Computed values

NaTiNb2O6 (P4/mmm) | DFT-PBE (remark: doubtful) | electronic density of states near the Fermi level (within about 0.2 eV) 0.321 states/eV per atom | spin polarisation near the Fermi level 39.61 %
HfWN2 (P-6), +2.4% biaxial strain parallel to (0001), zero out-of-plane strain | DFT-PBE | electronic density of states near the Fermi level (within about 0.4 eV) 0.176 states/eV per atom | ⟨σ∥⟩ (tension positive) 14.66 GPa
Ag2F3 (R-3c) | HSEsol | calculated bandgap energy 0.0 eV
GeS2, sheet, +1.6% biaxial strain in its plane | SCAN (remark: doubtful: the result may have an error that comes from the set-up or the analysis) | min. optical phonon freq. at Γ (imag. as negative) 181.9 cm-1